Computed values

Si0.5Ge0.5(100)-(2×1) with one F per dimer atom, etch step (*Ge)(*Si)SiF2 + F2(g) → (*Si)SiF3 + *GeF (F2 breaking the Si-Ge back bond; once the site has reacted with 1 F2), Si site starting with two Si–F bonds (1.59, 1.59 Å), one Si–Si bond (2.34 Å) and one Si–Ge bond (2.38 Å), 1.22 nm² periodic cell / rev-vdW-DF2//r2SCAN+rVV10 (remark: not checked against measurements; one random arrangement of the alloy) / reactant adsorption energy before reaction (negative means binding) -0.09 eV / reaction energy relative to the separated reactants -6.62 eV / E_rxn at the lowest-energy site found, separated reactants → product -6.75 eV
amorphous hydrogenated silicon carbonitride (a-SiCN:H) containing 39 at.% hydrogen (Si36N22C28H54 model), one CO2 molecule, TS at the diffusion bottleneck of one supercell, ring containing 13 Si, 10 C and 3 N, centred 1.98 Å from the nearest atom of the undistorted network, closest approach O···H 2.27 Å / r2SCAN+rVV10 (remark: the glass is a bond-switching model; for the intact gas, which may also react with the glass) / net charge of the molecule from Bader analysis -0.04 e / maximum intramolecular bond distance 1.169 angstrom / largest atomic displacement u_max (glass atoms only) 0.86 angstrom / glass strain energy 0.22 eV
B2 RuGa / PBEsol + Boltzmann transport (remark: the same calculation in r2SCAN missed its lab check) / phonon-limited electron mean free path at 295 K, calculated as ρλ divided by the phonon-limited resistivity 5.28 nm / current-weighted mean electron scattering length λ_mfp at 295 K 5.80 nm
N-doped m-HfO2 (P21/c), 3.12% of anion sites substituted, with 1.56% compensating O vacancies, clamping: polar-phase (001) plane at +2% biaxial strain, orientation: lowest in energy for this phase, cell: Hf32O61N2 / r2SCAN+rVV10 (remark: not checked against measurements) / mean static k value at fixed strain 17.3 / static permittivity normal to the film at fixed strain, with its long axis in the film's plane and its twofold axis in the film's plane 19.1 / average ion-clamped dielectric constant ε∞ 4.63 / ε_min^S (static, smallest principal value) 14.8 / middle eigenvalue of the static dielectric tensor at fixed strain 17.7 / largest principal static relative permittivity ε^S 19.2
Ru–F bond scission in RuF* to give Ru* and F* on Si-modified Ru(0001) (15.7 Si adatoms per nm²), surface cell area 1.02 nm² / r2SCAN+rVV10//rev-vdW-DF2 (remark: the same calculation in rev-vdW-DF2 missed its lab check on clean surfaces' barriers; the barrier may be too high, as the path starts above the reactants' lowest state; the saddle has no imaginary mode on a rigid slab; the layer is metastable; an earlier saddle may be higher) / Ea from the adsorbed reactant 0.52 eV / reverse activation barrier from the separately adsorbed products 0.76 eV / transition-state destabilization relative to the clean surface, both energies referenced to the gas (positive = less stable) -1.85 eV
two-atom system of uncharged H and Pd in free space, lowest state found, head-on (180° c.m. scattering), c.m. energies / scalar-relativistic CCSD(T) (remark: not checked against measurements) / closest-approach distance at 1000 eV 0.1922 angstrom / closest-approach distance at 3000 eV 0.1032 angstrom
heazlewoodite (trinickel disulphide), r2SCAN-optimized geometry / PBEsol / average Fermi velocity 3.69 ×10⁵ m/s
polar orthorhombic (Pca21) ZrO2 with Y on 6.25% of the cation sites and Nb on 6.25% of the cation sites, (001) film at 0% biaxial strain, one quasi-random Zr28Y2Nb2O64 cell, lowest unconstrained path found for polarization reversal in 32 formula units / HSE06 on r2SCAN+rVV10 geometries (remark: not checked against measurements) / ferroelectric switching barrier 26.0 meV per formula unit
scandium monosilicide (Cmcm), Sc excess of 0.2 at.% / r2SCAN + transition-state theory with r2SCAN vibrations (remark: this method missed its lab check on diffusion in compounds; a lower path may exist) / diffusion activation energy Q in the b direction at 300 °C for net transport of entire formula units (not tracer diffusion) 4.50 eV / lg(D∥b/(cm²/s)) for net, non-tracer transport of complete formula units, T = 100 °C -61.4 / lg(D∥b/(cm²/s)) for net, non-tracer transport of complete formula units, T = 300 °C -40.1 / lg(D∥b/(cm²/s)) for net, non-tracer transport of complete formula units, T = 400 °C -34.3 / Arrhenius prefactor for net mass transport of formula units along [010], non-tracer diffusivity 0.3 cm²/s / pressure-derived activation volume Va of the formula-unit mass-transport diffusivity (non-tracer), along [010] 1.35 atomic volumes
aluminum-doped HfO2 in the polar Pca2_1 phase, Al on 6.25% of cation sites with compensating V_O on 1.56% of O sites, (111)-oriented film at 0% epitaxial strain, biaxial, one Hf30Al2O63 special quasirandom structure, uniform switching in which polar layers become spacers and vice versa / HSE06 on r2SCAN+rVV10 geometries (remark: another path to the same state is lower) / calculated band gap (at the transition state) 5.4 eV
organosilicate glass (SiCOH) with two methyl groups to three Si (modelled as Si27C18O45H54), reaction Si-O + HF → Si-F + H-O of one molecule with one Si-O bond, at one 1.61 Å bond picked as typical, with the attacked Si bonded to 4 O, and the leaving O to 2 Si at an angle of 145° to the bond / PBE0-D3(BJ) on r2SCAN+rVV10 geometries (remark: the same calculation in r2SCAN+rVV10 missed its lab check on reaction energies; the glass is a bond-switching model) / overall reaction energy from the free gas molecule and guest-free glass to the product (negative if downhill) -0.28 eV
isolated Rh adatom on Rh(111) with 0.25 ML of Zr substituted into the surface layer / r2SCAN+rVV10 (remark: not checked against measurements; the program warned about an electronic state; the slab's magnetism may be an artefact; the added element's arrangement is assumed) / activation energy for adatom hopping along the easiest direction 0.401 eV
B absorbed interstitially below the stepped Mo(321) surface, most stable subsurface site within 2.15 Å of the surface, 1.8 B per nm² / rev-vdW-DF2 (remark: this method missed its lab check on pure metals) / absorption energy of B relative to BH3(g) − 3/2 H2(g) (negative = exothermic) -0.28 eV / energy relative to adsorbed B 1.00 eV
bare (111)-oriented iridium surface, C atom (bonded to 3 H and C) of intact adsorbed EtCOOH, coverage 0.98 × 10¹⁴ cm⁻² / r2SCAN ΔSCF on r2SCAN+rVV10 geometries (remark: its lab check passed, but had no case like this; the hole is probably overscreened in this small cell) / Fermi-referenced C 1s XPS binding energy calibrated to a single measured peak 285.26 eV
amorphous 5:1:6 indium-gallium-zinc oxide, Zn atom (bonded to 5 O; to 4 O without the defect; 2.92 Å from the defect) at an O vacancy (charge 0; the missing O was bonded to 2 In and 2 Zn; nearest metals Zn at 2.1 Å, In at 2.3 Å, Zn at 2.3 Å, In at 2.5 Å and Zn at 2.9 Å) / r2SCAN (remark: such values missed their lab check; a learned potential made the glass; it may ionize in a larger cell) / ⁶⁷Zn NQCC (C_Q) 15.1 MHz / quadrupolar asymmetry 0.36
two-atom system of uncharged Hf and W in free space, most stable electronic state found, plus sign indicates excess positive charge on the W side / scalar-relativistic r2SCAN / net electric dipole at a pair distance of 0.4 Å -2.20 D / net electric dipole at a pair distance of 0.45 Å 0.95 D / net electric dipole at a pair distance of 0.5 Å -0.44 D / net electric dipole at a pair distance of 0.6 Å 0.45 D / net electric dipole at a pair distance of 0.7 Å 0.32 D / net electric dipole at a pair distance of 0.8 Å 0.13 D
amorphous InGaZnO4 of low density (5.53 g/cm³), In atom (bonded to 6 O; to 5 O without the defect; 2.50 Å from the defect) at interstitial H (charge -1; as a hydroxyl; nearest metals In at 2.5 Å, Ga at 2.5 Å, Ga at 2.6 Å, Zn at 2.6 Å and In at 3.1 Å) / HSE06 on r2SCAN geometries (remark: such values missed their lab check, which had only other elements; a learned potential made the glass; metals trap two of the electrons, and in HSE06 such forms are almost never as stable as charge +1; includes a lasting rearrangement of the glass) / quadrupole coupling constant C_Q of ¹¹⁵In 185 MHz
decomposition of adsorbed SiH2CH3 to adsorbed CH3 and adsorbed SiH2 on Co/Si-terminated CoSi(100) / harmonic transition-state theory on optB88-vdW//rev-vdW-DF2 (remark: the same calculation in rev-vdW-DF2 missed its lab check on barriers) / log10 of the rate constant of the forward reaction in s⁻¹ at 200 °C 2.7 / log10 of the rate constant of the forward reaction in s⁻¹ at 300 °C 4.3 / log10 of the rate constant of the forward reaction in s⁻¹ at 400 °C 5.4 / log10 kb (s⁻¹ per site, unit coverages) at 300 °C 7.2
pristine CoSi2(111) terminated by a complete Si–Co–Si triple layer, N atom (bonded to 2 C and Si, and to Si of the surface) of intact adsorbed SiMe3(NMe2), coverage 0.91 × 10¹⁴ cm⁻² / PBEsol ΔSCF on r2SCAN+rVV10 geometries (remark: not checked against measurements) / N 1s BE shift from N attached to 2 C and one Si in TMSDMA vapor, after addition of the adsorbate-free substrate's work function 1.04 eV
gaseous SiCl3N(C(CH3)(NCH3))(CH3) / PBE0-D3(BJ) / μD 7.37 D / HOMO energy (E_HOMO) -7.14 eV / calculated frontier orbital energy gap 6.40 eV / zero-point energy 363.5 kJ/mol / S°(298 K) 482 J/(mol K)
α-aluminum(III) oxide, arsenic dopant on an oxygen site (AsO), charge state -1 / r2SCAN (remark: such values missed their lab check, which had only other elements) / ΔEB(Al 2p) relative to the perfect crystal (initial state, mean of 2 atoms 2.1 Å from the defect centre) -1.12 eV / ΔEB(Al 2p) relative to the perfect crystal (initial state, mean of 2 atoms 2.2 Å from the defect centre) -1.02 eV
ordered Hf0.5Zr0.5O2 (Pc), hydrogen at an interstitial site next to a hafnium vacancy (H_i–V_Hf), polar orthorhombic phase, Hf and Zr in alternate (001) planes, charge -1, atom: O with 1 O at 1.48 Å, 1 Hf at 2.13 Å and 2 Zr at 2.26 to 2.76 Å, 2.1 Å from the defect / HSE06 ΔSCF on r2SCAN geometries (remark: such values missed their lab check) / O 1s XPS chemical shift vs. the equivalent site in the defect-free crystal 1.97 eV / O 1s binding energy minus its site-averaged value in the defect-free lattice 1.73 eV
Ruddlesden-Popper Ba3Hf2O7, (001) film at +2% biaxial strain, space group Cmcm / PBEsol (remark: not checked against measurements; functionals give different space groups) / calculated band gap 3.4 eV
a free-standing (100) film of 6 cation layers cut from monoclinic (P21/c) ZrO2, 2×1 cell, bare / one-shot HSE06 on r2SCAN+rVV10 orbitals and geometries (remark: not checked against measurements; the k-mesh can miss a band edge) / VBM depth below the mean vacuum level of the two faces 8.26 eV / mean of the top- and bottom-surface EAs 3.16 eV / calculated band gap (counting any surface states) 5.1 eV